Calculated properties

When a Cl atom (bonded to Al; accepting an H bond from O; one of 3 alike) of intact adsorbed AlCl3 on AlN(0001) with OH (θ = 3/4) and H$_{2}$O (θ = 1/4) coadsorbed on separate top-layer Al atoms (adsorption density 1.00 nm⁻²) is calculated with PBEsol ΔSCF on r2SCAN+rVV10 geometries (remark: not checked against measurements; the slab has an unscreened polarization field; the surface is metastable, as it has a lower form; a bond of the surface opens), the core-level Cl 2p3/2 binding-energy shift (relative to Cl bonded to Al in gaseous AlCl3) is -3.75 eV.

When an O atom (of a hydroxyl; neighbours Ga at 1.81 Å (which has 4 O), Zn at 1.98 Å (4 O); H at 0.966 Å; 0.97 Å from the defect) at interstitial H (charge +1; as a hydroxyl; nearest metals Ga at 2.4 Å, Zn at 2.6 Å, Ga at 3.2 Å, In at 3.2 Å and Ga at 3.4 Å) in amorphous InGaZnO4 of low density (4.75 g/cm³) (1 eV broadening, energy scale calibrated to ZnO's measured peak) is calculated with r2SCAN with a full core hole (remark: such values missed their lab check; a learned potential made the glass; includes a lasting rearrangement of the glass), the onset of the O K-edge absorption (where the cross-section reaches 0.25 Mb) is 533.99 eV, the centroid of the O K-edge absorption (over 528 to 548 eV) is 539.42 eV, the peak energy of the O K-edge absorption (1st of 2 peaks) is 536.5 eV and the peak energy of the O K-edge absorption (2nd of 2 peaks) is 541.7 eV.

We ran ωB97M-V/SMD//B3LYP-D4 on silicon nitride Si-N scission by OH⁻ with N(CH$_{3}$)$_{4}$⁺ (aqueous, cluster model Si(NH$_{2}$)$_{2}$(OH)-N(SiH$_{3}$)$_{2}$) (1 M pre-complexed etchant, +3 explicit H2O, associative route) (remark: this method missed its lab check) and found that its electronic energy of the reactant complex relative to the separated reactants is -83.6 kJ/mol, its electronic energy of the first transition state relative to the separated reactants (Si-O forms and H transfer) is -26.8 kJ/mol, its electronic energy of the intermediate relative to the separated reactants (adduct) is -74.5 kJ/mol, its electronic energy of the second transition state relative to the separated reactants (Si-N breaks and H transfer) is -35.5 kJ/mol and its electronic energy of the product complex relative to the separated reactants is -96.6 kJ/mol.

We ran HSE06 on r2SCAN geometries on bulk InN (P63mc) in which selenium occupies 6.25% of the nitrogen positions (impurity density 2.0×10²¹ cm⁻³) (periodic dopants in charge state q = 0, undoped lattice parameters from r2SCAN, w/o SOC) (remark: this method missed its lab check) and found that its rise of the absorption edge (undoped host with as many electrons in rigid bands) is 2.386 eV, its optical effective mass (undoped host with as many electrons in rigid bands) is 0.522 m_e and its unscreened plasma energy (undoped host with as many electrons in rigid bands) is 2.30 eV.

We ran HISS on a substitutional W dopant in α-Ge (total magnetization (μB): 2 for q = 0, 1 for q = -1) (remark: the spin is unsure; such values missed their lab check) and found that its vertical photoionization energy (electron release from charge -1) is 0.16 eV, its vertical emission energy if radiative (hole capture at charge -1) is 0.91 eV and its vertical photoionization energy (hole release from charge 0) is 1.02 eV.

When a 2-atom In cluster on bare β-Mo$_{2}$N(001) (lowest-energy structure found, unreacted with the surface) is calculated with PBEsol (remark: the same calculation in r2SCAN+rVV10 missed its lab check), the binding energy per atom against isolated adatoms (positive if bound) is -0.07 eV, the energy to detach one atom as an isolated adatom is -0.14 eV and the binding energy per atom against free atoms (positive if bound) is 3.14 eV.

We ran PBEsol ΔSCF on r2SCAN+rVV10 geometries on a C atom (bonded to 3 H and Pt; C-Pt 2.12 Å) of intact adsorbed Pt(MeCp)Me3 on Ru(0001) slab with an ordered (2×2) overlayer of O adatoms in threefold hcp positions (¼ monolayer) (adsorption density 0.99 nm⁻²) (remark: not checked against measurements; partly dissociated, with a bond stretched by over 18%) and found that its core-level C 1s binding-energy shift (relative to C bonded to 3 H and Pt in gaseous Pt(MeCp)Me3, after adding the adsorbate-free surface's work function) is -0.86 eV.

When an O atom (neighbours Zn at 1.93 Å (which has 4 O), In at 2.16 Å (6 O), In at 2.21 Å (5 O), In at 2.23 Å (5 O); 2.73 Å from the defect) at an O vacancy holding one H (charge +1; as H on metal; the missing O was bonded to 2 In and 2 Zn; nearest metals Zn at 1.9 Å, In at 2.1 Å, Zn at 2.6 Å, In at 3.0 Å and In at 3.6 Å) in a-InZnO (In:Zn = 1:1) is calculated with LAK on r2SCAN geometries (remark: such values missed their lab check; a learned potential made the glass), the quadrupole coupling C_Q of ¹⁷O is -1.51 MHz and the field-gradient asymmetry η is 0.69.

When SiH$_{2}$I$_{2}$/Ti(0001), clean surface (coverage 0.84 per nm², reacted: split into SiH (on Ti), H (on Ti) and 2 × I (on Ti), 1 Si-H and 2 I-Si bonds opened) is calculated with r2SCAN+rVV10 (remark: the slab's magnetism is unchecked; the slab's magnetism is probably much exaggerated), the nonlocal dispersion term of the adsorption energy is -0.57 eV.

We ran rev-vdW-DF2 with spin-orbit coupling on monolayer GaSe-type InS on a polar monolayer of α-In2Se3-type Ga2Se3 (1×1 on 1×1 cells, the polar layer strained to fit, the polar layer's dipole towards GaSe-type InS, which lies on its fourfold side) (remark: not checked against measurements) and found that its valence band maximum relative to the vacuum above (at 0.33 of the way from Γ to M) is -5.317 eV, its share of the valence band maximum on layer 1 from the bottom is 100 %, its share of the valence band maximum on layer 2 from the bottom is 0.00 %, its conduction band minimum relative to the vacuum above (at Γ) is -4.918 eV, its share of the conduction band minimum on layer 1 from the bottom is 32 % and its share of the conduction band minimum on layer 2 from the bottom is 68 %.

When an H atom (neighbours Ga at 1.58 Å (which has 3 O); nearest O at 2.60 and 2.60 Å) at an O vacancy with one H 2.4 Å away (charge -1; as H on metal; the missing O was bonded to 2 Ga and 1 Zn; the metals nearest to the vacant site are Ga at 1.5 Å, Zn at 1.7 Å, Ga at 2.1 Å, Ga at 2.6 Å and Ga at 2.9 Å) in a-GaZnO (Ga:Zn = 5:1) is calculated with LAK on r2SCAN geometries (remark: such values missed their lab check, which had only other elements; a learned potential made the glass; metals trap two of the electrons), the quadrupole coupling C_Q of ²H is 0.072 MHz and the field-gradient asymmetry η is 0.08.

We ran r2SCAN+rVV10 on the reaction O-H* + SnMe(NMe2)3 → O-Sn(NMe2)3* + CH4 (first ligand exchange) on α-cristobalite SiO$_{2}$(101) at a hydroxyl coverage of 4.9 nm⁻² (one OH per silanol Si) (periodic cell with a 1.63 nm² cross section) (remark: not checked against measurements) and found that its adsorption energy before reaction (negative if bound) is -1.35 eV, its reaction energy (from the separated reactants to the separated products) is -1.70 eV, its reaction energy (from the separated reactants to the adsorbed products, before desorption) is -1.85 eV and its desorption energy of the gaseous product is 0.15 eV.

We ran HSE06 on r2SCAN geometries on an In atom (bonded to 4 O; to 6 O without the defect; 2.39 Å from the defect) at interstitial H (charge -1; as a hydroxyl; nearest metals Ga at 2.3 Å, In at 2.4 Å, In at 2.5 Å, In at 2.7 Å and In at 2.8 Å) in a-InGaO (In:Ga = 2:1) (remark: such values missed their lab check, which had only other elements; a learned potential made the glass; it may ionize in a larger cell; metals trap two of the electrons, and in HSE06 such forms are almost never as stable as charge +1) and found that its quadrupole coupling C_Q of ¹¹⁵In is -198 MHz.

When the Sr–Sc complex (Sr$_{Hf}$–Sc$_{Hf}$) in ordered Hf$_{0.5}$Zr$_{0.5}$O$_{2}$ in Pc (polar orthorhombic, layer-by-layer Hf/Zr ordering on (001), defect charge 0, total spin 1/2, defect point group ≈ C1) is calculated with PBEsol on HSE06 geometries (remark: a lower, rearranged state exists), the net spin on all the Hf atoms is -0.01 electrons, the net spin on all the O atoms is 0.99 electrons, the net spin on all the Sc atoms is 0.00 electrons, the net spin on all the Sr atoms is 0.02 electrons and the net spin on all the Zr atoms is 0.00 electrons.

When a Zn atom (bonded to 4 O; 3.84 Å from the defect) at interstitial H (charge -1; as a hydroxyl; nearest metals Zn at 2.5 Å, Zn at 2.5 Å, Zn at 2.6 Å, Zn at 2.6 Å and Zn at 2.9 Å) in a-GaZnO (Ga:Zn = 1:5) is calculated with r²SCAN (remark: not checked against measurements; a learned potential made the glass; it may ionize in a larger cell; metals trap two of the electrons, and in HSE06 such forms are almost never as stable as charge +1; includes a lasting rearrangement of the glass; without the cell's charged background, about 0.2 eV higher per unit of positive charge; with the core hole its sign may differ), the initial-state Zn 1s binding-energy shift (relative to its element's mean in the defect-free film) is -0.29 eV and the initial-state Zn 1s binding-energy shift (relative to the same atom without the defect) is -0.18 eV.

We ran binary-encounter-Bethe (BEB) theory on G0W0 levels//ωB97X-D3(BJ) on gaseous B(OiPr) (name: isopropoxoboron) (remark: not checked against measurements) and found that its electron energy at the peak of the ionization cross section is 77 eV.

When the recoil ejection of SiF from the surface of dimerized Si(100) (2×1) carrying 3.4 F atoms/nm² on former OH sites of an adlayer of one OH and one H per dimer, with all OH lined up on one side of the row (T = 0 K, supercell area 1.18 nm², outward normal recoil of the whole SiF species, with its Si atom 1.51 Å deeper than the topmost atom and 3 Si–Si bonds to the surface) is calculated with r²SCAN (remark: this method missed its lab check on differences between elements' cohesive energies), the frozen-atom removal energy (to take neutral SiF far away with every atom frozen) is 6.39 eV.

When Fe on Ga's site next to Mg on Ga's site in wurtzite GaN in P63mc (charge 0, Cs symmetry, local vibrational mode: the 2nd highest of 3, in a phonon gap) is calculated with HSE06 at r2SCAN's lattice (remark: its lab check passed, but had no case like this), the harmonic wavenumber is 372 cm-1.

We ran PBEsol on the band of the bend of IrH bonded to 9 Ir (the higher in wavenumber of 2 such; one mode per cell) at the reacting site before the step C5H5* + H* → CpH (earlier: CpH dissociates at a bond to H) on bare Ir(111) surface (lateral cell size 1.0 nm²) (remark: not checked against measurements) and found that its infrared intensity (per cell, field normal to the surface) is 0.1 km/mol.

When the N–Li complex (N$_{O}$–Li$_{Mg}$) in B1 MgO (charge +1, spin 1/2, about C1 symmetry, nucleus: O with 5 Mg at 2.02 to 2.07 Å and 1 Li at 2.30 Å, 2.73 Å from the atom with the most spin) is calculated with HSE06 (remark: this charge is never the stable one), the isotropic ¹⁷O hyperfine coupling a is -3.97 MHz, the axial ¹⁷O hyperfine coupling b (A∥ = a + 2b) is -4.42 MHz, the quadrupole coupling eQVzz/h of ¹⁷O is 1.10 MHz, the field-gradient asymmetry η is 0.44, the net spin on the atom (in its Voronoi cell) is 0.024 electrons and the net s spin on the atom (in its PAW sphere) is 0.001 electrons.

We ran r2SCAN on HSE06 geometries on the Sc–C complex (Sc$_{Zr}$–C$_{O}$) in m-ZrO$_{2}$ (charge +1, spin 1, on the O site with 3 Zr at a mean 2.09 Å, about C1 symmetry, nucleus: O with 1 Sc at 2.19 Å and 3 Zr at 2.19 to 2.24 Å, 2.68 Å from the atom with the most spin) (remark: in a test radical the isotropic part was over 25% off the all-electron value) and found that its isotropic ¹⁷O hyperfine coupling a is -9.07 MHz and its axial ¹⁷O hyperfine coupling b (A∥ = a + 2b) is -2.53 MHz.

We ran HSE06 (relaxed in HSE06) on a substitutional fluorine impurity (F_O) in amorphous In-Ga-Zn-O of composition In:Ga:Zn = 1:2:1 (O site originally coordinated by two Ga at 1.82 and 1.90 Å and one In at 2.20 Å) (remark: a learned potential made the glass; not checked against measurements; one site in one model) and found that its Fermi level, counted upwards from the conduction band minimum, at which the ion takes two electrons and parts into a neutral O vacancy and a distant ion (charge +1) is 0.39 eV.

We ran ωB97M-V//ωB97X-D3(BJ) on the reactant complex of the gas-phase oxidative addition Mo(CH2CHCH2)Cp(CO) + CH4 → MoH(CH2CHCH2)(CH3)Cp(CO) (S = 0) (remark: not checked against measurements) and found that its enthalpy at 298 K relative to the separated reactants is -25.8 kJ/mol.

When Y,V co-doped antipolar orthorhombic Pbca ZrO$_{2}$ with 6.25% Y and 6.25% V on the cation sites (zero stress, one Zr$_{28}$Y$_{2}$V$_{2}$O$_{64}$ special quasirandom structure (SQS)) is calculated with HSE06 on r2SCAN+rVV10 geometries (remark: not checked against measurements), the highest filled level relative to the polar Pca21 phase's (aligned at the anions) is -0.06 eV and the lowest empty level relative to the polar Pca21 phase's (aligned at the anions) is -0.27 eV.

When the vapor-phase conversion of MoCl$_{4}$ and GeH$_{4}$ into MoHCl$_{3}$ and GeH$_{3}$Cl by exchange of ligands is calculated with r2SCAN-D4//ωB97X-D3(BJ) (remark: not checked against measurements), the activation enthalpy at 298 K (from separated reactants, triplet path) is 101.7 kJ/mol.

When an ordered monolayer of the sulfonic acid C8H18O3S (R-SO3H → RSO3* + H*, R = octyl, H* on a surface anion) on unmodified RuO$_{2}$ (110) surface (molecules packed at 3.4 per nm², 2 to a cell) is calculated with r2SCAN+rVV10 on rev-vdW-DF2 geometries (remark: not checked against measurements; r2SCAN+rVV10's magnetism here may be an artefact), the work function of the uncoated surface is 5.61 eV.

When Ru(dmbd)(CO)3 adsorbed on Al-terminated RuAl(100) precovered with 1.2 dmbd per nm² (1.61 nm² cell, dmbd: 2,3-dimethylbutadiene) is calculated with optB88-vdW//rev-vdW-DF2 (remark: the same calculation in rev-vdW-DF2 missed its lab check on clean surfaces; it binds differently on the clean surface), the change in adsorption energy from the clean surface (positive if weaker) is -0.15 eV.

When the reaction F* + SiF3* → SiF4 (ligand's removal by a reducing agent's fragment; following SiF4 → SiF3* + F*; the grafted Si is bonded to three Ta of the surface) on bare Ta(110) (1.23 nm² cell) is calculated with RPBE//r2SCAN+rVV10 (remark: not checked against measurements; its electronic state is in doubt; other bonds change too), the reverse barrier (from the adsorbed products) is 0.82 eV.

When the gas-phase protolysis MoO2BrI + HI → MoO2I2 + HBr is calculated with ωB97X-D3(BJ), the activation entropy at 298 K and 1 bar (from separated reactants, singlet path) is -151.0 J/(mol K) and the zero-point contribution to the activation enthalpy (from separated reactants, singlet path) is -2.9 kJ/mol.

We ran LAK ΔSCF on r2SCAN geometries on an O atom (neighbours Ga at 1.84 Å (which has 4 O), Ga at 1.89 Å (3 O), In at 2.48 Å (6 O); 2.78 Å from the defect) at interstitial H (charge -1; as H on metal; nearest metals Ga at 1.6 Å, Ga at 2.9 Å, In at 3.4 Å, In at 3.4 Å and Ga at 3.5 Å) in amorphous In-Ga oxide (In:Ga = 1:5) (remark: not checked against measurements; a learned potential made the glass; usually not the lowest form at this charge; without the cell's charged background, about 0.2 eV higher per unit of positive charge) and found that its core-level O 1s binding-energy shift (relative to its element's mean in the defect-free film) is -0.21 eV.

We ran PBE0-D3(BJ)//ωB97X-D3(BJ) on the gas-phase reaction ReF₆ + H₂O₂ → Re(OOH)F₅ + HF (remark: the same calculation in ωB97M-V missed its lab check on activation energies; strong spin-orbit coupling is left out) and found that its activation enthalpy at 298 K (from separated reactants, doublet path) is 52.2 kJ/mol.

When the polar Pca2₁ phase of Hf$_{0.5}$Zr$_{0.5}$O$_{2}$ with 6.25 cat.% Ge and 6.25 cat.% Ce (σ = 0, one Hf$_{14}$Zr$_{14}$Ge$_{2}$Ce$_{2}$O$_{64}$ SQS supercell, coherent polarization reversal with polar/spacer layer exchange) is calculated with HSE06 on r2SCAN+rVV10 geometries (remark: the band's highest image may be no saddle; another path to the same state is lower), the calculated band gap (at the transition state) is 4.03 eV.